First-principles data

r²SCAN gives Zr2SiN4 in Pbam an E_form of -1.41 eV/atom.
r²SCAN predicts that Pt9Si in Pmma has an E_form of -0.24 eV/atom.
r²SCAN predicts that CaFe4C3 in P4/mmm has an E_form of 0.22 eV/atom.
r²SCAN gives CsKCoH3 in P-1 an E_form of -0.14 eV/atom.
r²SCAN gives Y2Mg2O5 in P-3m1 an E_form of -3.38 eV/atom.
r2SCAN+D4 predicts that beta′-As2Te3 in P21/m has an E_form of 0.01 eV/atom. As measured, As2Te3 (monoclinic, C2/m) has a formation enthalpy of -37.7 kJ/mol (298.15 K).
r2SCAN+rVV10 gives Ga2GeSb in R3m an E_form of -0.03 eV/atom.
r2SCAN+rVV10 predicts that Zn4As2Se in C2 has an E_form of -0.36 eV/atom.
r²SCAN predicts that Al2SiSe in I-42d has an E_form of -0.37 eV/atom.
r²SCAN predicts that Fe5B12N12S5 in C2/m has an E_form of -1.11 eV/atom.
r²SCAN gives Mn2Ga5 in P4/mbm an E_form of -0.15 eV/atom.
r²SCAN gives FeNiP in P-62m an E_form of -0.42 eV/atom.
r²SCAN gives Mg3Nb6O11 in P-3m1 an E_form of -2.68 eV/atom.
r²SCAN predicts that Si3As4 in P-43m has an E_form of -0.05 eV/atom.
r²SCAN predicts that SrCu2F6 in C2/m has an E_form of -2.60 eV/atom.
r2SCAN+U+rVV10 gives Ti2SnO4 in Imm2 an E_form of -2.79 eV/atom.
r²SCAN predicts that Sn5Ge4 in P-3 has an E_form of 0.06 eV/atom.
r2SCAN+rVV10 predicts that Ni2CdPb in Fm-3m has an E_form of 0.18 eV/atom.
r²SCAN predicts that SrMgGe in Pnma has an E_form of -0.63 eV/atom.
r2SCAN+U gives NaCoTaO4 in P21/c an E_form of -2.44 eV/atom.
r2SCAN+rVV10 gives PtInS4 in P3 an E_form of -0.50 eV/atom.
GGA-PBEsol gives Y7Zn2H10 in I4/mmm an E_form of -0.70 eV/atom.
r2SCAN+U gives monoclinic zirconium oxide an E_form of -3.84 eV/atom. Measurements on it find a formation enthalpy of -1097.5 kJ/mol (baddeleyite, 298 K).
r2SCAN+rVV10 gives Cd2AsSe4F in Pnnm an E_form of -0.67 eV/atom.
r2SCAN+U predicts that Zn2CoMnO4 in Pc has an E_form of -1.65 eV/atom.
r2SCAN+rVV10 gives WAs in Pnma an E_form of 0.01 eV/atom.
r²SCAN gives stannite-type CuZn2InS4 an E_form of -0.81 eV/atom.
r²SCAN predicts that Mn3CoAlGe in P4mm has an E_form of -0.18 eV/atom.
r2SCAN+rVV10 gives Ga(CO3)F in P63/m an E_form of -1.93 eV/atom.
r²SCAN predicts that Li4Si3(BF4)4F12 in R3 has an E_form of -3.24 eV/atom.
r2SCAN+rVV10 predicts that GeSe3 in P43 has an E_form of -0.22 eV/atom.
r2SCAN+rVV10 predicts that Ir2AsO5 in Pnma has an E_form of -0.93 eV/atom.